First-principles data

CdHg2S3 in #9
functional: HSE06 hybrid DFT
formation energy: -0.43 eV per atom

AlGaMgSSe2Te in #1
functional: HSE06 hybrid DFT
mean distance from S to its 3 nearest neighbours: 2.355 Å

CaPb2SnTe4 in #10, uniaxially strained by +1.2% along [001]
functional: WC
volume: 32.5 Å³ per atom

lead zirconate in #11, at a pressure of 12 GPa
functional: BLYP
calculated smallest direct gap: 2.241 eV

GePb in #156, using the SnGe cell parameters
functional: MACE-MPA-0 (machine-learned potential)
lowest optical phonon at the zone centre (negative if imaginary): 13.43 cm⁻¹

Ga2InPd4Sc in #123
functional: MACE-MPA-0 (machine-learned potential)
shear modulus (Hill average): 18.32 GPa
Young's modulus (Hill average): 52.37 GPa
elastic constant C11: 161.6 GPa
elastic constant C12: 90.71 GPa
elastic constant C13: 116.8 GPa
elastic constant C33: 136.0 GPa

F3Li3MoSe3 in #146
functional: optB88-vdW
volume: 17.1 Å³ per atom

BaP2Zr in #166
functional: vdW-DF-C09
remark: without LO-TO splitting
highest zone-center phonon frequency: 316 cm⁻¹

Pd2Al in I4/mmm
functional: GGA-PBEsol
lowest optical phonon at the zone centre (negative if imaginary): 120.3 cm⁻¹
resistivity from phonons at 300 K (in the basal plane): 5.274 μΩ cm
resistivity from phonons at 300 K (along c): 5.159 μΩ cm
electron-phonon coupling constant λ: 0.200
electrons' mean free path at 300 K: 20.41 nm

CaGe2Rh2Sr in #99
functional: r2SCAN meta-GGA
resistivity from phonons at 300 K (in the basal plane): 44.25 μΩ cm
resistivity from phonons at 300 K (along c): 42.50 μΩ cm
electron-phonon coupling constant λ: 0.532
electrons' mean free path at 300 K: 4.545 nm

CdMg6W3Zn2 in #69
functional: GGA-PBEsol
calculated band gap: 0.00 eV

Ga2SSe in #156
functional: HSE06+D3
calculated band gap: 2.32 eV